Computed values

1. beta-Si₃N₄, silicon-site antimony (Sb_Si), charge -1, Sb relaxed off the site, like an interstitial beside a vacancy, no free-carrier scattering, 1e20 defects/cm³: PBEsol (partly with r2SCAN force constants) + T-matrix and Boltzmann transport (remark: the same calculation in r2SCAN missed its lab check on dopants that give free carriers; the defect's scattering is probably a little low; this method makes the pure crystal's conductivity far too high) lattice thermal conductivity at 300 K (perpendicular to c) 43.0 W/(m K), lattice thermal conductivity at 300 K (along c) 76.4 W/(m K)
2. antipolar Pbca-ZrO₂ with 6.25% of the host cations replaced by cerium, clamped to the polar phase's (111) plane at 0% biaxial strain, in its own lowest orientation, one quasi-random Zr30Ce2O64 cell: DFT (r2SCAN) (remark: not checked against measurements) energy relative to the polar Pca21 film -5.2 meV per formula unit
3. a-In–Ga–Zn–O with cation ratio In:Ga:Zn = 2:1:1, O atom (of a hydroxyl; neighbours Zn at 1.97 Å (which has 4 O), Zn at 2.02 Å (4 O), In at 2.24 Å (6 O); H at 1.006 Å; 1.01 Å from the defect) at interstitial H (charge +1; as a hydroxyl; nearest metals Zn at 2.2 Å, Ga at 2.4 Å, Zn at 2.4 Å, In at 2.6 Å and In at 2.8 Å), 1 eV broadening, energy scale calibrated to ZnO's measured peak: r2SCAN with half a core hole (remark: such values missed their lab check; a learned potential made the glass) onset of the O K-edge absorption (where the cross-section reaches 0.25 Mb) 534.08 eV, centroid of the O K-edge absorption (over 528 to 548 eV) 540.15 eV, peak energy of the O K-edge absorption (the only peak) 540.2 eV
4. reaction HCl* + O* → OH* + Cl* on Si-terminated C49-TiSi2(021) (axes a < c < b): harmonic transition-state theory on r2SCAN+rVV10//rev-vdW-DF2 (remark: the same calculation in rev-vdW-DF2 missed its lab check on barriers) log10 of the forward rate constant in s⁻¹ (200 °C, per site at unit coverages) 13.0, log10 of the forward rate constant in s⁻¹ (300 °C, per site at unit coverages) 12.7, log10 of the forward rate constant in s⁻¹ (400 °C, per site at unit coverages) 12.5, log10 of the backward rate constant in s⁻¹ (300 °C, per site at unit coverages) 1.4
5. otherwise H-terminated 4H-SiC(000-1) with bilayer steps, reaction PH3(g) → PH2* + H* (dissociative adsorption) at two neighbouring atoms of a step's edge (bare Si and bare Si), 2.62 nm² cell: RPBE//r2SCAN+rVV10 (remark: not checked against measurements; a structure isn't fully relaxed; its electronic state is in doubt) adsorption energy before reaction (negative if bound) -0.18 eV, reaction energy (from the separated reactants to the product) -2.40 eV
6. gas-phase reaction LaCl3(OH2) → LaCl3 + H2O: a collision-limit estimate on ωB97M(2)//PBE0-D3(BJ) (remark: not checked against measurements) log10 of an upper bound on the high-pressure rate constant in s⁻¹ (200 °C) 6.0, log10 of an upper bound on the high-pressure rate constant in s⁻¹ (300 °C) 7.9, log10 of an upper bound on the high-pressure rate constant in s⁻¹ (400 °C) 9.2
7. Si(100)-(2×1), with one F on each dimer atom, etch step (*Si)2(*SiF)Si• + PF5(g) → (*Si)2(*SiF)SiF + PF4(g) (the dangling bond taking F from PF5), 1.18 nm² cell: r2SCAN+rVV10 (remark: this method missed its lab check on barriers; its electronic state is in doubt; semilocal DFT tends to lower or remove radicals' barriers; the path was followed in a higher electronic state) activation barrier (from the adsorbed state) 0.66 eV, transition-state energy (relative to the separated reactants) 0.32 eV, reverse barrier (from the adsorbed products) 0.03 eV
8. O* + NH₃* → OH* + NH₂* on Si-terminated TaSi₂(10-12): harmonic transition-state theory on rev-vdW-DF2 (remark: this method missed its lab check on barriers; the surface itself rearranges; the barrier may be too low, as DFT didn't follow the whole path) log10 of the forward rate constant in s⁻¹ (200 °C, per site at unit coverages) 5.3, log10 of the forward rate constant in s⁻¹ (300 °C, per site at unit coverages) 6.5, log10 of the forward rate constant in s⁻¹ (400 °C, per site at unit coverages) 7.4
9. the gas-phase ion-pair formation e⁻ + SeH(NEtMe) → Se(NEtMe)⁺ + H⁻ + e⁻: r2SCAN-D4//ωB97X-D3(BJ) (remark: not checked against measurements) thermochemical threshold energy at 0 K 9.54 eV
10. clean (110) facet of Mo, reaction HfCp2Cl2 → C10H9Cl2Hf* + H* (by C-H scission; HfCp2Cl2 = dichlorobis(cyclopentadienyl)hafnium), 1.12 nm² cell, gas at 10 Pa: transition-state theory on optB88-vdW//r2SCAN+rVV10 (remark: r2SCAN+rVV10 missed its lab check on sticking probabilities; from a constrained structure, not a true saddle; with estimated vibrations) log10 of the net rate per site in s⁻¹, ignoring competing reactions (150 °C) 4.1, log10 of the net rate per site in s⁻¹, ignoring competing reactions (250 °C) 4.1, log10 of the net rate per site in s⁻¹, ignoring competing reactions (350 °C) 4.0, log10 of the net rate per site in s⁻¹, ignoring competing reactions (450 °C) 4.0
11. wurtzite GaN, gallium–nitrogen divacancy (V_Ga–V_N), charge +3, spin 3/2, about Cs symmetry, nucleus: Ga with 4 N at 1.93 to 1.95 Å, 1.93 Å from the atom with the most spin, mean of 2 alike: DD-PBE0 on HSE06 geometries (remark: a state with opposed spins is lower; the ground state is unsure; the isotropic part lacks core polarization) isotropic ⁶⁹Ga hyperfine coupling a -36.3 MHz, axial ⁶⁹Ga hyperfine coupling b (A∥ = a + 2b) -0.52 MHz
12. freestanding HfO₂ membrane with (111) faces and 5 cation layers, derived from the polar oIII polymorph (Pca2_1), polar axis c, with 1 × (NH2⁻ added on the positive face and H⁺ added on the negative face) per 45 Å² cell: r2SCAN+rVV10 (remark: not checked against measurements; sensitive to the arrangement of H; the k-mesh can miss a band edge) ionisation energy (polarization's positive face) 6.10 eV, ionisation energy (polarization's negative face) 5.95 eV, electron affinity (polarization's positive face) 1.74 eV, electron affinity (polarization's negative face) 1.59 eV, calculated band gap (counting any surface states) 4.36 eV
13. the aqueous cleavage of the Si-Ge bond of Si(GeH3)3-GeH3 (a cluster model of SiGe) by F⁻, 3 further explicit waters, etchant at 1 mol/L, associative path: ωB97M-V/SMD//B3LYP-D4 (remark: this method missed its lab check; ωB97M-V's barriers for Ge and SiGe are far above those from measured etch rates) gas-phase electronic part of the Gibbs energy barrier at 25 °C -26.6 kJ/mol, continuum solvation part of the Gibbs energy barrier at 25 °C 83.9 kJ/mol, zero-point part of the Gibbs energy barrier at 25 °C -9.7 kJ/mol, thermal enthalpy part of the Gibbs energy barrier at 25 °C 0.2 kJ/mol, entropic (-TΔS) part of the Gibbs energy barrier at 25 °C 56.8 kJ/mol
14. CH₃NCH* dissociation to CH₃N* and CH* on the silicon-terminated hexagonal MoSi₂(10-11) surface: RPBE//rev-vdW-DF2 (remark: not checked against measurements) reaction energy (each species adsorbed separately) -0.37 eV
15. substoichiometric polar Pca2_1 Hf₀.₅Zr₀.₅O₂ with uncompensated oxygen vacancies occupying 6.25% of the O sublattice, stress-free, one quasi-random Hf16Zr16O60 cell: hybrid DFT (HSE06) (remark: not checked against measurements) Hill bulk modulus 201 GPa, Hill shear modulus 108 GPa
16. atomic O on the hydroxylated (-111) face of monoclinic ZrO₂, 4.5 bridging OH per nm², coverage 0.75 per nm²: r2SCAN+rVV10 (remark: not checked against measurements; a bond of the surface opens) adsorption energy (negative if bound) -2.66 eV, adsorption energy (against half a free O2 molecule) 0.18 eV
17. the gas-phase ion-pair formation e⁻ + PbOCl2 → PbCl2⁺ + O⁻ + e⁻: ωB97M-V//ωB97X-D3(BJ) (remark: not checked against measurements) thermochemical threshold energy at 0 K 9.34 eV
18. bare W(110), reaction [C2H3O2]* + HfCpCl3 → Cl* + [C2H3O2]Hf(C5H5)Cl2* (HfCpCl3 = trichloro(cyclopentadienyl)hafnium) at a full inhibitor layer of acetic acid (bound by AcOH → C2H3O2* + ½ H2; 7.4 per nm²), 1.48 nm² cell: optB88-vdW//r2SCAN+rVV10 (remark: not checked against measurements; from a constrained structure, not a true saddle) transition-state energy (relative to the separated reactants) 4.00 eV, activation barrier (from the adsorbed state) 4.70 eV
19. AlH₃F adsorbed on the Ru (0001) facet: r2SCAN+rVV10//rev-vdW-DF2 (remark: the same calculation in rev-vdW-DF2 missed its lab check) formation energy (against Al(s), HF(g) and H2(g)) -5.12 eV
20. Ge(100)-(2×1):H,OH (one of each per dimer, OH at the same end of every dimer in a row), band of the Hf-Cl stretch of Cl bonded to Hf (the higher in wavenumber of 2 such; one mode per cell) at the reacting site after the step O-H* + HfCl4 → O-HfCl3* + HCl, 1.3 nm² cell: r2SCAN+rVV10 (remark: the product may have lower forms) harmonic wavenumber 381 cm-1, harmonic wavenumber with D in place of H 380 cm-1
21. PSG with a 1:8 P:Si atomic ratio (modeled as Si₃₂P₄O₇₄), reaction P=O + NH3 → P(NH2)-OH of one molecule with one P=O bond, at one 1.46 Å bond picked as typical, with the attacked P bonded to O at 1.46, O at 1.55, O at 1.57 and O at 1.58 Å, and the double bond's O to 1 P: PBE0-D3(BJ) on r2SCAN+rVV10 geometries (remark: the glass is a bond-switching model) calculated gap of the cell at Γ (before the molecule comes) 7.32 eV, calculated gap of the cell at Γ (with the molecule beside it, before it reacts) 7.37 eV, calculated gap of the cell at Γ (at the transition state) 6.72 eV, calculated gap of the cell at Γ (in the product) 7.15 eV
22. CpH adsorbed on Ni/Si-terminated NiSi(111): rev-vdW-DF2 (remark: this method missed its lab check) adsorption energy (negative if bound) -1.98 eV, formation energy (against CH4(g) and H2(g)) 4.02 eV
23. Ga₂O₃(010) (β phase, hydroxylated, terminal OH 5.8/nm², bridging OH 5.8/nm²), band of the O-H stretch of weakly hydrogen-bonded OH bonded to Ga (2 modes per cell), 1.4 nm² cell: r2SCAN+rVV10 (remark: such values missed their lab check in r2SCAN+rVV10; noisy force constants; rough for a hydrogen-bonded group) anharmonic wavenumber (Morse estimate) 3535 cm-1
24. P21/c-phase Hf₀.₅Zr₀.₅O₂ with 12.5% of cation sites La, 6.25% of cation sites Ce and 3.12% of O sites vacant to compensate charge, stress-free, one quasi-random Hf13Zr13La4Ce2O62 cell: DFT (r2SCAN) (remark: not checked against measurements; the polar phase is strongly distorted) energy relative to the polar Pca21 phase 25.0 meV per formula unit